DFT results

## Zr6TiBi2 (space group P-62m)
r2SCAN meta-GGA results
Zr 4d electron count per atom (filled states): 3.1
barycentre of the filled part of the Zr 4d band referenced to the Fermi energy: -1.63 eV
Ti 3d electron count per atom (filled states): 3.0
barycentre of the filled part of the Ti 3d band referenced to the Fermi energy: -1.41 eV
Bi 6s electron count per atom (filled states): 1.6
barycentre of the filled part of the Bi 6s band referenced to the Fermi energy: -11.84 eV

## RbEuTe2O8 (space group C2/c)
r2SCAN meta-GGA results
Te 5s electron count per atom (filled states): 0.7
band center ε_5s − E_VBM of occupied Te states: -9.72 eV
Te 5p electron count per atom (filled states): 1.3
band center ε_5p − E_VBM of occupied Te states: -5.49 eV
O 2p electron count per atom (filled states): 5.0
band center ε_2p − E_VBM of occupied O states: -2.42 eV

## Mg2Pt2Ga (space group C2/c)
r2SCAN meta-GGA results
Pt 5d electron count per atom (filled states): 9.2
barycentre of the filled part of the Pt 5d band referenced to the Fermi energy: -3.58 eV
Ga 4s electron count per atom (filled states): 1.4
barycentre of the filled part of the Ga 4s band referenced to the Fermi energy: -6.79 eV
Ga 4p electron count per atom (filled states): 2.7
barycentre of the filled part of the Ga 4p band referenced to the Fermi energy: -3.68 eV

## Cs2K2TiO4 (space group I-42m)
r2SCAN+rVV10 results
O 2p electron count per atom (filled states): 5.1
band center ε_2p − E_VBM of occupied O states: -0.85 eV

## La3Ni3Sn (space group P6_3/m)
r2SCAN meta-GGA results
Sn 5s electron count per atom (filled states): 1.5
barycentre of the filled part of the Sn 5s band referenced to the Fermi energy: -6.90 eV
Sn 5p electron count per atom (filled states): 3.0
barycentre of the filled part of the Sn 5p band referenced to the Fermi energy: -1.50 eV

## Ca2MnNi3Ge4 (space group P-4m2)
r2SCAN meta-GGA results
Ge 4p electron count per atom (filled states): 3.3
barycentre of the filled part of the Ge 4p band referenced to the Fermi energy: -3.11 eV

## Ba5SnI4 (space group I4/m)
r2SCAN+rVV10 results
Ba 5p electron count per atom (filled states): 6.0
barycentre of the filled part of the Ba 5p band referenced to the Fermi energy: -14.99 eV
Sn 5s electron count per atom (filled states): 1.7
barycentre of the filled part of the Sn 5s band referenced to the Fermi energy: -6.66 eV
Sn 5p electron count per atom (filled states): 4.5
barycentre of the filled part of the Sn 5p band referenced to the Fermi energy: -1.24 eV

## La3SbO7 (space group Cmcm)
r2SCAN meta-GGA results
La 5d electron count per atom (filled states): 1.1
band center ε_5d − E_VBM of occupied La states: -2.03 eV
La 4f electron count per atom (filled states): 0.2
band center ε_4f − E_VBM of occupied La states: -1.06 eV
Sb 5s electron count per atom (filled states): 0.7
band center ε_5s − E_VBM of occupied Sb states: -7.56 eV

## Y2ScRhAl3Ge2 (space group Amm2)
r2SCAN meta-GGA results
Y 4d electron count per atom (filled states): 2.2
barycentre of the filled part of the Y 4d band referenced to the Fermi energy: -2.79 eV
Sc 3d electron count per atom (filled states): 1.8
barycentre of the filled part of the Sc 3d band referenced to the Fermi energy: -2.23 eV
Rh 4d electron count per atom (filled states): 8.4
barycentre of the filled part of the Rh 4d band referenced to the Fermi energy: -3.15 eV

## C6H6NO6PZn (space group P2_1/m)
r2SCAN+rVV10 results
N 2p electron count per atom (filled states): 3.6
band center ε_2p − E_VBM of occupied N states: -4.56 eV
H 1s electron count per atom (filled states): 0.5
band center ε_1s − E_VBM of occupied H states: -6.40 eV
Zn 3d electron count per atom (filled states): 10
band center ε_3d − E_VBM of occupied Zn states: -3.77 eV

## Ti3Si4 (space group Cmcm)
r2SCAN meta-GGA results
Ti 3d electron count per atom (filled states): 3.1
barycentre of the filled part of the Ti 3d band referenced to the Fermi energy: -2.18 eV
Si 3p electron count per atom (filled states): 3.0
barycentre of the filled part of the Si 3p band referenced to the Fermi energy: -4.42 eV

## Nb4SiSb2 (space group I4/mcm)
r2SCAN meta-GGA results
Nb 4d electron count per atom (filled states): 4.4
barycentre of the filled part of the Nb 4d band referenced to the Fermi energy: -2.62 eV
Si 3p electron count per atom (filled states): 2.7
barycentre of the filled part of the Si 3p band referenced to the Fermi energy: -4.55 eV
Sb 5s electron count per atom (filled states): 1.5
barycentre of the filled part of the Sb 5s band referenced to the Fermi energy: -10.26 eV

## Hf2ZrNi (space group P4/mmm)
r2SCAN meta-GGA results
Hf 5d electron count per atom (filled states): 3.1
barycentre of the filled part of the Hf 5d band referenced to the Fermi energy: -1.96 eV
Zr 4d electron count per atom (filled states): 3.2
barycentre of the filled part of the Zr 4d band referenced to the Fermi energy: -1.34 eV
Ni 3d electron count per atom (filled states): 8.8
barycentre of the filled part of the Ni 3d band referenced to the Fermi energy: -2.28 eV

## Rb3Tl3HgF8 (space group R-3m)
r2SCAN meta-GGA results
Rb 4p electron count per atom (filled states): 6.0
band center ε_4p − E_VBM of occupied Rb states: -8.60 eV
Tl 6s electron count per atom (filled states): 1.8
band center ε_6s − E_VBM of occupied Tl states: -2.37 eV
Tl 6p electron count per atom (filled states): 0.5
band center ε_6p − E_VBM of occupied Tl states: -2.61 eV

## C14H24Cu2O22 (space group P-1)
r2SCAN+rVV10 results
O 2p electron count per atom (filled states): 4.8
band center ε_2p − E_VBM of occupied O states: -4.09 eV

## Rb2Zn3PtF12 (space group R-3m)
r2SCAN meta-GGA results
F 2p electron count per atom (filled states): 5.7
band center ε_2p − E_VBM of occupied F states: -3.74 eV

## V12WGe3 (space group Pmmm)
r2SCAN meta-GGA results
V 3d electron count per atom (filled states): 4.0
barycentre of the filled part of the V 3d band referenced to the Fermi energy: -1.55 eV
W 5d electron count per atom (filled states): 5.1
barycentre of the filled part of the W 5d band referenced to the Fermi energy: -2.43 eV
Ge 4s electron count per atom (filled states): 1.3
barycentre of the filled part of the Ge 4s band referenced to the Fermi energy: -9.64 eV

## Y2Zn3Al (space group Imm2)
r2SCAN meta-GGA results
Y 4d electron count per atom (filled states): 2.4
barycentre of the filled part of the Y 4d band referenced to the Fermi energy: -1.74 eV
Zn 3d electron count per atom (filled states): 9.9
barycentre of the filled part of the Zn 3d band referenced to the Fermi energy: -7.40 eV
Al 3p electron count per atom (filled states): 2.9
barycentre of the filled part of the Al 3p band referenced to the Fermi energy: -2.20 eV

## Ca3CuGa3Sn2 (space group P-62m)
r2SCAN meta-GGA results
Cu 3d electron count per atom (filled states): 9.7
barycentre of the filled part of the Cu 3d band referenced to the Fermi energy: -3.15 eV
Ga 4s electron count per atom (filled states): 1.3
barycentre of the filled part of the Ga 4s band referenced to the Fermi energy: -6.08 eV
Ga 4p electron count per atom (filled states): 2.5
barycentre of the filled part of the Ga 4p band referenced to the Fermi energy: -2.90 eV

## Y2PdZn3Ga4 (space group P-4m2)
r2SCAN meta-GGA results
Y 4d electron count per atom (filled states): 2.2
barycentre of the filled part of the Y 4d band referenced to the Fermi energy: -2.28 eV
Pd 4d electron count per atom (filled states): 9.3
barycentre of the filled part of the Pd 4d band referenced to the Fermi energy: -3.36 eV
Zn 3d electron count per atom (filled states): 9.9
barycentre of the filled part of the Zn 3d band referenced to the Fermi energy: -7.75 eV

## FeIn2TeO8 (space group Cmmm)
r2SCAN+U results
Fe 3d electron count per atom (filled states): 5.6
barycentre of the filled part of the Fe 3d band referenced to the Fermi energy: -5.69 eV
In 5s electron count per atom (filled states): 0.5
barycentre of the filled part of the In 5s band referenced to the Fermi energy: -5.23 eV
In 5p electron count per atom (filled states): 0.7
barycentre of the filled part of the In 5p band referenced to the Fermi energy: -3.64 eV

## Rb3GdF6 (space group C2)
r2SCAN meta-GGA results
Rb 4p electron count per atom (filled states): 6.0
band center ε_4p − E_VBM of occupied Rb states: -7.59 eV
Gd 5d electron count per atom (filled states): 1.0
band center ε_5d − E_VBM of occupied Gd states: -1.92 eV
Gd 4f electron count per atom (filled states): 7.1
band center ε_4f − E_VBM of occupied Gd states: -0.63 eV

## Ba2Pt3ZnSi4 (space group P-4m2)
r2SCAN meta-GGA results
Ba 5p electron count per atom (filled states): 6.0
barycentre of the filled part of the Ba 5p band referenced to the Fermi energy: -12.84 eV
Pt 5d electron count per atom (filled states): 9.0
barycentre of the filled part of the Pt 5d band referenced to the Fermi energy: -3.76 eV
Zn 3d electron count per atom (filled states): 10
barycentre of the filled part of the Zn 3d band referenced to the Fermi energy: -7.46 eV

## Sc2Co3Ir (space group R-3m)
r2SCAN meta-GGA results
Sc 3d electron count per atom (filled states): 1.9
barycentre of the filled part of the Sc 3d band referenced to the Fermi energy: -2.41 eV
Co 3d electron count per atom (filled states): 7.8
barycentre of the filled part of the Co 3d band referenced to the Fermi energy: -2.62 eV
Ir 5d electron count per atom (filled states): 8.1
barycentre of the filled part of the Ir 5d band referenced to the Fermi energy: -3.26 eV